transition-state theory on r²SCAN+rVV10 gives the reaction [C8H17O3P]H* + MoCl5 → [C8H17O3P]MoCl4* + HCl at a full inhibitor layer of octylphosphonic acid (bound by OctPO3H2 + OH* → PC8H18O3* + H2O; 4.1 per nm²), less one molecule per cell, on amorphous SiO₂ with 4.1 OH per 100 Å² of surface (A = 1.45 nm², P = 10 Pa) (remark: not checked against measurements; a chelated product may be lower; from a constrained structure, not a true saddle; one patch of a glass that a learned potential made; the products lie above the transition state; the reference layer relaxed to a lower form; the slab has a lower form; with estimated vibrations) a log10 of the net rate per site in s⁻¹, ignoring competing reactions (250 °C) of -5.9, a log10 of the net rate per site in s⁻¹, ignoring competing reactions (400 °C) of -4.5 and a log10 of the net rate per site in s⁻¹, ignoring competing reactions (550 °C) of -3.7.